Calculations on neutral antisite P on the Sb sublattice in B2PSb (P3m1) (36 atoms per supercell, pure elements as reference) with MACE-MPA-0+D3(BJ) (machine-learned potential) yield a formation energy E_f of -1.81 eV.
Calculations on the neutral Li interstitial in PbGeSi14 (P-42m) (32 atoms per supercell, pure elements as reference) with revPBE (remark: doubtful: it includes the strain energy of another functional's geometry) yield a formation energy E_f of 0.30 eV.
With SevenNet-0 (machine-learned potential), we obtain for a neutral vacant S site (next to 1 Hg and 3 Zn) in HgZnS2 (P6_3mc) (32 atoms per supercell, pure elements as reference) a formation energy E_f of 2.04 eV.
Calculations on a neutral Sb vacancy (site 1 of 2) in Ga3AsSb2 (P3m1) (24-atom cell, from the pure elements) with LAK (remark: doubtful: it includes the strain energy of another functional's geometry) yield a formation energy E_f of 2.56 eV.
With rev-vdW-DF2, we obtain for the neutral Li interstitial in BaPbTi2O6 (I4mm) (30 atoms per supercell, pure elements as reference) (remark: doubtful: it includes the strain energy of another functional's geometry) a formation energy E_f of 0.12 eV.
With r2SCAN+D4, we obtain for a neutral vacant In site (site 2 of 5) in In5AlAs6 (P1) (36 atoms per supercell, pure elements as reference) (remark: doubtful: it includes the strain energy of another functional's geometry) a formation energy E_f of 4.06 eV.
Calculations on a neutral vacant Te site in Zn5S3Te2 (C2) (40 atoms per supercell, pure elements as reference) with AM05 (remark: doubtful: it includes the strain energy of another functional's geometry) yield a formation energy E_f of 2.77 eV.
With DFT (PBEsol), we obtain for a neutral vacant O site (next to 2 Zr) in Pb2ZrTiO6 (PZT 50/50) (Pmm2) (30 atoms per supercell, pure elements as reference) a formation energy E_f of 5.19 eV.
Calculations on a neutral Li interstitial in GeSi3O8 (C2) (24-atom cell, from the pure elements) with DFT (PBEsol) yield a formation energy E_f of -0.07 eV.
With DFT (PBE), we obtain for a neutral Mg vacancy in MgZnO2 (R-3m) (28-atom cell, from the pure elements) (remark: doubtful: it includes the strain energy of another functional's geometry) a formation energy E_f of 6.66 eV.
With TPSS, we obtain for the neutral H interstitial in half-Heusler ZrCoSb (24 atoms per supercell, pure elements as reference) (remark: doubtful: it includes the strain energy of another functional's geometry) a formation energy E_f of 1.16 eV.
With r2SCAN meta-GGA, we obtain for a neutral S vacancy in ZnCd3S4 (P-43m) (32-atom cell, from the pure elements) a formation energy E_f of 2.77 eV.
Calculations on a neutral vacant Zr site (site 2 of 2) in HfZr3O8 (I-42m) (24 atoms per supercell, pure elements as reference) with MACE-MPA-0 (machine-learned potential) yield a formation energy E_f of 15.19 eV.
Calculations on a neutral Ga-on-B antisite (site 2 of 5) in Lu2AlGaB8 (Amm2) (24-atom cell, from the pure elements) with DFT (PBEsol) yield a formation energy E_f of 3.88 eV.
With r2SCAN+D3(BJ), we obtain for a neutral S-on-Mo antisite in MoWS4 (P-6m2) (24-atom cell, from the pure elements) a formation energy E_f of 6.36 eV.
Calculations on a neutral vacant Se site (site 4 of 5) in Pt3TeSe5 (P3m1) (36 atoms per supercell, pure elements as reference) with SevenNet-0 (machine-learned potential) (remark: doubtful: it includes the strain energy of another functional's geometry) yield a formation energy E_f of 0.46 eV.
With r2SCAN meta-GGA, we obtain for a neutral Ni vacancy (next to 2 Co, 2 Fe and 8 Ni) in FeCoNi6 (P4/mmm) (32-atom cell, from the pure elements) (remark: doubtful: it includes the strain energy of another functional's geometry) a formation energy E_f of 1.52 eV.
Calculations on neutral antisite Sc on the Al sublattice in ScAlN2 (P3m1) (36 atoms per supercell, pure elements as reference) with DFT (PBEsol) yield a formation energy E_f of -1.01 eV.
With r2SCAN meta-GGA, we obtain for a neutral In interstitial in In2AsSb (P3m1) (36-atom cell, from the pure elements) (remark: doubtful: it includes the strain energy of another functional's geometry) a formation energy E_f of 1.22 eV.
Calculations on a neutral vacant Ti site in TiTaNb2N4 (P3m1) (referenced to the elemental phases, 32 atoms per supercell, biaxial ε_∥ = +1.5% in (0001)) with MACE-MPA-0 (machine-learned potential) yield a formation energy E_f of 2.91 eV.
Calculations on a neutral vacant Se site (site 3 of 4) in Sn3PtSe8 (P-3m1) (36 atoms per supercell, pure elements as reference) with DFT (PBE) (remark: doubtful: it includes the strain energy of another functional's geometry) yield a formation energy E_f of 1.85 eV.
With MS2, we obtain for a neutral vacant W site in WS2 (tungsten disulfide) (P6_3/mmc) (24-atom supercell, S-rich conditions) (remark: doubtful: it includes the strain energy of another functional's geometry) a formation energy E_f of 4.00 eV.
Calculations on a neutral vacant Y site in YAl2 (yttrium dialuminide) (Fd-3m) (24-atom supercell, Al-rich conditions) with WC (remark: doubtful: it includes the strain energy of another functional's geometry) yield a formation energy E_f of 0.62 eV.
Calculations on the neutral C interstitial in FePtNi (Cm) (36 atoms per supercell, pure elements as reference) with r2SCAN meta-GGA (remark: doubtful: it includes the strain energy of another functional's geometry) yield a formation energy E_f of 1.01 eV.